Calculated properties

Compound & Space group & Case & Functional & Remark & Result \\
\hline
WOS⁻ + S dissociation channel of electron attachment to an isolated WOS$_{2}$ molecule & - & - & ωB97M-V//ωB97X-D3(BJ) & not checked against measurements & thermodynamic threshold (T = 0 K) 2.17 eV \\
rock-salt Ga$_{0.75}$Sc$_{0.25}$N doped with 16.7 at.% Y (cation basis) & - & stress-free, one quasi-random Ga28Sc12Y8N48 cell & HSE06 on r2SCAN+rVV10 geometries & this method missed its lab check & computed E$_{gap}$ (counting any defect levels) 2.65 eV \\
a-InGaZnO$_{4}$ & - & O atom (bonded to 1 In, 1 Ga and 2 Zn; 3.94 Å from the defect) at an O vacancy holding one H (charge -1; as H on metal; the missing O was bonded to 1 In, 2 Ga and 1 Zn; nearest metals Ga at 2.0 Å, Zn at 2.0 Å, Ga at 2.2 Å, In at 2.4 Å and Zn at 3.3 Å) & LAK on r2SCAN geometries & such values missed their lab check; a learned potential made the glass; it may ionize in a larger cell; metals trap two of the electrons, and in HSE06 such forms are almost never as stable as charge +1 & ¹⁷O quadrupolar coupling constant C_Q -1.87 MHz \\
reaction PH$_{2}$* → PH* + H* on Ru/Si-terminated CsCl-type RuSi(110) & - & - & rev-vdW-DF2 & not checked against measurements & reaction energy at infinite separation of the adsorbed species 0.27 eV \\
anatase TiO2 & I41/amd & Co migration by the interstitial mechanism, path: the lowest for long-range travel, charge +3 & hybrid DFT (HSE06) & not checked against measurements & migration energy ΔE$_{m}$ 1.02 eV \\
amorphous In-Zn-O with In:Zn = 1:3 & - & O vacancy holding one H (charge 0; as H on metal; the missing O was bonded to 2 In and 2 Zn; nearest metals Zn at 2.0 Å, In at 2.1 Å, In at 2.4 Å, Zn at 3.0 Å and Zn at 3.1 Å) & LAK on r2SCAN geometries & not checked against measurements; a learned potential made the glass; this form is never the stable one in HSE06 & standard deviation of the full EPR spectrum due to In, Ga and H hyperfine splittings 483.9 mT; standard deviation σ of the entire In, Ga and H hyperfine pattern in ESR after removing the nucleus with the largest contribution 3.8 mT; spin delocalization (participation ratio, fraction of the ~150-atom cell) 0.043 \\
gaseous W(OH)⁻ & - & anion of: hydroxotungsten & ωB97M-V//ωB97X-D3(BJ) & - & ground-state multiplicity 5 \\
bare TiN film surface, (100) orientation & - & reaction SiH4 → SiH3* + H* (dissociative adsorption), 1.16 nm² cell & transition-state theory on rev-vdW-DF2//r2SCAN+rVV10 & r2SCAN+rVV10 missed its lab check on barriers; its electronic state is in doubt & log10 k (s⁻¹) for barrier crossing from the adsorbed state, 300 °C 7.6; log10 k (s⁻¹) for barrier crossing from the adsorbed state, 400 °C 8.5 \\
an extra H atom in amorphous TaN & - & mean over cells, most stable site half filled in equilibrium with ideal H2 gas & RPBE on rescaled r2SCAN geometries & not checked against measurements; a learned potential made the glass & log₁₀(P$_{gas}$/1 bar) at T = 25 °C 2.3; log₁₀(P$_{gas}$/1 bar) at T = 100 °C 3.2; log₁₀(P$_{gas}$/1 bar) at T = 400 °C 4.9 \\
MgF$_{2}$(110) & - & reaction Mg(HCOO)* + F* + HCOOH(g) → Mg(HCOO)2* + HF(g) at a top Mg atom (originally bonded to 5 F), 1.58 nm² cell & HSE06-D3(BJ)//r2SCAN+rVV10 & not checked against measurements; a state may be metastable & reaction energy of the ligand uptake step 0.22 eV \\
hydroxylated monoclinic HfO$_{2}$(001) surface (7.6 bridging OH/nm²) & - & C atom (in C6H18HfN3; bonded to 3 H and N; one of 6 alike) of the adsorbed product of the step O-H* + Hf(NMe2)4 → O-Hf(NMe2)3* + HNMe2, coverage 0.95 per nm² & PBEsol ΔSCF on r2SCAN+rVV10 geometries & not checked against measurements; the product may have lower forms & C 1s binding energy minus that of C bonded to 3 H and one N in Hf(NMe2)4 gas -0.54 eV \\
Ru(0001) with 4.0 Cl/nm² on the terrace & - & etch step *RuO2Cl + *Cl → RuO2Cl2(g) (the Ru is an adatom, and takes Cl from the terrace), 1.01 nm² cell & RPBE//r2SCAN+rVV10 & not checked against measurements; a higher saddle may lie on the way & activation energy E$_{a}$ 0.66 eV; barrier for the reverse step, starting from the adsorbed products 0.21 eV; E$_{a}$,overall (largest rise from any state to a later one, incl. desorption) 3.45 eV \\
free-standing monolayer 1H-MoS$_{2}$ at 6% biaxial tension with two S vacancies, one in each face and as close as possible, plus one adsorbed Pt atom & - & - & RPBE on r2SCAN+rVV10 geometries & not checked against measurements & through-plane migration barrier across the sheet from the landing site 0.00 eV \\
SiC & P63mc & 4H polytype, in tension along [2-1-13], other stresses relaxed & DFT (r2SCAN) & - & E$_{strain}$ at tensile strain ε = 15% 286.0 meV/atom; E$_{strain}$ at tensile strain ε = 16.5% 333.1 meV/atom; E$_{strain}$ at tensile strain ε = 17.5% 364.5 meV/atom; E$_{strain}$ at tensile strain ε = 18.8% 403.1 meV/atom; E$_{strain}$ at tensile strain ε = 20% 439.9 meV/atom \\
the gas-phase reaction Ru(dmae)3 → Ru(dmae)2 + dmae & - & dmae: 2-dimethylaminoethoxo & PBE0-D3(BJ) & - & Ru-O internuclear distance to the outgoing ligand in the undissociated reactant 2.019 Å; Ru-N internuclear distance to the outgoing ligand in the undissociated reactant 2.288 Å; summed Wiberg-Mayer bond order to the departing ligand 0.81; QTAIM charge of the leaving ligand in the reactant -0.54 e; electronic dissociation energy to unrelaxed fragments 456 kJ mol⁻¹ \\
bare Si(100), with buckled dimers (p(2×2)) & - & gain peak (mostly the umbrella of CH3 bonded to Si) in the infrared difference spectrum (after less before, reacting groups only, field normal to the surface, 20 cm-1 line width) of the step SiMe3(NMe2) → SiMe3* + NMe2*, 1.2 nm² cell & r2SCAN+rVV10 & not checked against measurements; this method's intensities are noisy on Si and Ge, and weak ones by twofold or more; the product may have lower forms & increase in infrared intensity per cell (equivalent single line of the same height) 3.4 km/mol \\
Zr-doped t-HfO$_{2}$ (P42/nmc) at 25% of cation sites, with dopants filling successive neighbouring cation planes perpendicular to the polar-phase c axis & - & stress-free, Hf24Zr8O64 cell & DFT (PBEsol) & not checked against measurements & average high-frequency dielectric constant ε$_{∞}$ 5.28 \\
YAG (Y3Al5O12) & Ia-3d & Ru on Al's site, on the 16a site with 6 O neighbours at a mean 1.92 Å & G0W0@r2SCAN + r2SCAN relaxation energies & less sure for a partly filled d or f shell; the host's gap may be too narrow; not converged with the cell's size; not checked against measurements & charge-state transition level (0/-) referenced to the VBM 5.11 eV \\
gadolinium and silicon co-doped monoclinic ZrO$_{2}$ (P21/c) on 6.25% and 3.12% of cation sites respectively, with 1.56% of O sites vacant for charge compensation & - & stress-free, one quasi-random Zr29Gd2SiO63 cell & r2SCAN+rVV10 & not checked against measurements & average high-frequency dielectric constant ε$_{∞}$ 4.73 \\
fifth transition state in the aqueous cleavage of the Si-N bond of Si(NH2)2(OH)-NHSiH3 (a cluster model of silicon nitride) by HF with H3O⁺ & - & 3 further explicit waters, etchant at 1 mol/L, its parts already together, associative path; at this point: Si-N breaks & B3LYP-D4/C-PCM & - & length of the Si–N bond to the leaving group 2.977 Å; magnitude of the imaginary vibrational frequency 46 1/cm \\
clean W(110) surface & - & reaction Mo(NMe2)4 → Mo(NMe2)3* + NMe2* (Mo(NMe2)4 = tetrakis(dimethylamido)molybdenum) at a full inhibitor layer of acetylacetone (enol) (bound by Hacac → C5H7O2* + ½ H2; 2.7 per nm²), less one molecule per cell,, 1.48 nm² cell & optB88-vdW//r2SCAN+rVV10 & not checked against measurements & reaction energy with the products still adsorbed, referenced to the separated reactants 0.04 eV \\
gaseous tris(dimethylamino)phosphine (P(NMe2)3) & - & N atom (bonded to 2 C and P; one of 3 alike), isolated molecule & r2SCAN ΔSCF on r2SCAN+rVV10 geometries & - & vacuum-referenced N 1s core-level binding energy calibrated against one experimental peak 403.95 eV; nitrogen 1s core-electron binding energy shift (ΔCEBE) from N bonded to 3 H in gaseous NH$_{3}$ -1.57 eV; N 1s CLS in the initial-state approximation, relative to N bonded to 3 H in an isolated NH$_{3}$ molecule 0.35 eV; screening contribution to the N 1s binding energy shift with respect to N bound to 3 H atoms in gaseous NH$_{3}$ -1.92 eV \\
gas-phase reaction Fe(hfac)3 → Fe(hfac)2 + hfac & - & hfac: hexafluoroacetylacetonato & r2SCAN-D4//PBE0-D3(BJ) & not checked against measurements; a ground state's spin is unsure & bond dissociation energy at 298 K (as an enthalpy) 246.0 kJ mol⁻¹ \\
vapor-phase conversion of SiHCl$_{3}$ and SiH$_{3}$ into SiHCl$_{2}$ and SiH$_{3}$Cl by an abstraction mechanism & - & - & CCSD(T)//ωB97X-D3(BJ) & the same calculation in ωB97M-V missed its lab check on activation energies & doublet TS enthalpy relative to isolated reactants (T = 298 K) 87.6 kJ mol⁻¹ \\